Computed values

Calculations on the surface reaction SiBrI₃(a) → SiBrI₂(a) + I(a) on the Si termination of TiSi(210) (unit cell axes b < c < a) with optB88-vdW//rev-vdW-DF2 (remark: the same calculation in rev-vdW-DF2 missed its lab check; an adsorbate has partly split; it probably has a faster way to split; further bonds break past the saddle) yield an activation energy from the adsorbed reactant of 0.14 eV.

With RPBE//rev-vdW-DF2, we obtain for the reaction CF3C(O)2CHC(CF3)O* → hfac* + O* on Cu(111) (hfac: hexafluoroacetylacetonate) an activation energy from the adsorbed reactant of 0.27 eV.

Calculations on the reaction Al(CH3CH(CH2)CH3)3Cl* → Al(CH3CH(CH2)CH3)2Cl* + CH3CH(CH2)CH3* on Al/Ni-terminated NiAl(110) with r²SCAN+rVV10//rev-vdW-DF2 (remark: the same calculation in rev-vdW-DF2 missed its lab check; only an estimate, as no saddle converged) yield an activation energy from the adsorbed reactant of 0.35 eV.

Calculations on the elementary step cyclo[CH₂CH₂CH₂CH₂CH₂CH₂CHCH]* → cyclo[CH₂CH₂CH₂CHCH₂CH₂CHCH]* + H* on the Rh(211) surface with optB88-vdW//rev-vdW-DF2 (remark: the same calculation in rev-vdW-DF2 missed its lab check) yield an activation energy from the adsorbed reactant of 0.71 eV and an E_a,app (from the gas-phase reactant) of -1.39 eV.

With optB88-vdW//rev-vdW-DF2, we obtain for the reaction Ru(acac)3* → Ru(acac)2* + acac* on Ru(0001) precovered with 0.6 acac per nm² (1.59 nm² cell, acac: acetylacetonate) (remark: the same calculation in rev-vdW-DF2 missed its lab check on clean surfaces' barriers; the barrier may be too high, as the path starts above the reactants' lowest state; DFT didn't follow the whole path) an activation energy from the adsorbed reactant of 0.97 eV.

With rev-vdW-DF2, we obtain for SiF₃(ads) → SiF₂(ads) + F(ads) on Si-terminated tetragonal MoSi₂(112) (remark: this method missed its lab check) an activation energy from the adsorbed reactant of 0.39 eV.

Calculations on the reaction cyclo[C(CH2CH3)(SiI3)CHCHCHCH]* → (EtCp)* + SiI3* on Si-terminated CoSi2(111) with rev-vdW-DF2 (remark: this method missed its lab check) yield an activation energy from the adsorbed reactant of 0.82 eV and an E_a,app (from the gas-phase reactant) of 0.02 eV.

With RPBE//rev-vdW-DF2, we obtain for the reaction RuCl(CO)* → Ru(CO)* + Cl* on Ru/Si-terminated CsCl-type RuSi(110) an activation energy from the adsorbed reactant of 0.83 eV.

With RPBE//rev-vdW-DF2, we obtain for the dissociation of adsorbed BC into adsorbed B and C on the (321) surface of molybdenum (remark: only an estimate, as no saddle converged) an activation energy from the adsorbed reactant of 0.92 eV.

With r²SCAN+rVV10//rev-vdW-DF2, we obtain for MoF₆(ad) → MoF₅(ad) + F(ad) on β-Mo₂N(001) (Mo/N-terminated) (remark: the same calculation in rev-vdW-DF2 missed its lab check; may include the slab's own magnetism; the barrier may be too low, as DFT didn't follow the whole path) an activation energy from the adsorbed reactant of 0.36 eV and an E_a,app (from the gas-phase reactant) of -4.68 eV.

Calculations on the reaction Si2H6* → 2 SiH3* on Si-terminated C49-TiSi2(021) (axes a < c < b) with RPBE//rev-vdW-DF2 (remark: the path may rise further; only an estimate, as no saddle converged; further bonds break past the saddle; the reactant is unbound in this method, so this means little) yield an activation energy from the adsorbed reactant of 0.16 eV.

With r²SCAN+rVV10//rev-vdW-DF2, we obtain for Al(N(CH₃)₂)2(Cp)* → Al(N(CH₃)₂)2* + (Cp)* on the Al/Rh-terminated RhAl(110) surface (remark: the same calculation in rev-vdW-DF2 missed its lab check; an earlier saddle may be higher) an activation energy from the adsorbed reactant of 0.26 eV and an E_a,app (from the gas-phase reactant) of -3.10 eV.

Calculations on the surface reaction Ir(hfac)(CO)₂(ads) → Ir(CO)₂(ads) + hfac(ads) on Ir(111) (hfac: hexafluoroacetylacetonate) with r²SCAN+rVV10//rev-vdW-DF2 (remark: the same calculation in rev-vdW-DF2 missed its lab check; DFT didn't follow the whole path) yield an activation energy from the adsorbed reactant of 0.81 eV and an E_a,app (from the gas-phase reactant) of -2.80 eV.

Calculations on the reaction C2H2* → CHC* + H* on Pt(111) with rev-vdW-DF2 (remark: this method missed its lab check) yield an activation energy from the adsorbed reactant of 1.30 eV and an E_a,app (from the gas-phase reactant) of -1.41 eV.

With rev-vdW-DF2, we obtain for PF₃* → PF₂* + F* on Ni/Si-terminated NiSi(111) (remark: this method missed its lab check) an activation energy from the adsorbed reactant of 0.68 eV and an E_a,app (from the gas-phase reactant) of -0.16 eV.

Calculations on the decomposition of adsorbed SiH₃N(C(CH₃)(NCH₃))(CH₃) to adsorbed Me-amd and SiH₃ on Ni-terminated δ-phase Ni₂Si(100) (lattice parameters b < a < c) (Me-amd: N,N'-dimethylacetamidinate) with RPBE//rev-vdW-DF2 (remark: it probably has a faster way to split; only an estimate, as no saddle converged) yield an activation energy from the adsorbed reactant of 0.87 eV and an E_a,app (from the gas-phase reactant) of -0.59 eV.

Calculations on the reaction CH3C(CH3)CH3* → CH3C(CH2)CH3* + H* on N/Ti-terminated TiN(100) with rev-vdW-DF2 (remark: this method missed its lab check; a much lower path may exist) yield an activation energy from the adsorbed reactant of 1.38 eV.

With rev-vdW-DF2, we obtain for the reaction Al(N(CH3)2)2(MeCp)* → Al(N(CH3)2)2* + (MeCp)* on Al/Sc-terminated Al3Sc(111) (remark: this method missed its lab check) an activation energy from the adsorbed reactant of 0.34 eV and an E_a,app (from the gas-phase reactant) of -1.85 eV.

With optB88-vdW//rev-vdW-DF2, we obtain for SiHN(CH₃)₂(a) → N(CH₃)₂(a) + SiH(a) at the Si-terminated NiSi₂(111) surface (remark: the same calculation in rev-vdW-DF2 missed its lab check) an activation energy from the adsorbed reactant of 0.40 eV.

Calculations on the reaction Ir(CH3C(O)CHC(CH2)O)(acac)* → Ir(acac)* + CH3C(O)CHC(CH2)O* on Si-terminated IrSi(011) (axes b < a < c) (acac: acetylacetonate) with rev-vdW-DF2 (remark: this method missed its lab check; the barrier may be too low, as DFT didn't follow the whole path; the barrier may be far too high, as the path may not begin at the reactant's lowest pose) yield an activation energy from the adsorbed reactant of 1.02 eV.

With rev-vdW-DF2, we obtain for SiCl₂F₂(ads) → SiCl₂F(ads) + F(ads) on Si-terminated tetragonal WSi₂(112) (remark: this method missed its lab check) an activation energy from the adsorbed reactant of 1.00 eV and an E_a,app (from the gas-phase reactant) of 0.67 eV.

With rev-vdW-DF2, we obtain for NHNH(a) → NHN(a) + H(a) on the Ni(111) facet (remark: this method missed its lab check) an activation energy from the adsorbed reactant of 1.02 eV and an E_a,app (from the gas-phase reactant) of -0.93 eV.

With r²SCAN+rVV10//rev-vdW-DF2, we obtain for the reaction Al(Me-amd)(C2H5)2* → Al(Me-amd)(C2H5)* + C2H5* on Al-terminated θ-CuAl2(001) (Me-amd: N,N'-dimethylacetamidinate) (remark: the same calculation in rev-vdW-DF2 missed its lab check; the saddle has no imaginary mode on a rigid slab) an activation energy from the adsorbed reactant of 0.50 eV and an E_a,app (from the gas-phase reactant) of -1.50 eV.

Calculations on the reaction cyclo[CH2CH2CH2CH2CH2]* → cyclo[CH2CH2CH2CH2CH]* + H* on W(110) with r²SCAN+rVV10//rev-vdW-DF2 (remark: the same calculation in rev-vdW-DF2 missed its lab check) yield an activation energy from the adsorbed reactant of 0.53 eV and an E_a,app (from the gas-phase reactant) of -0.16 eV.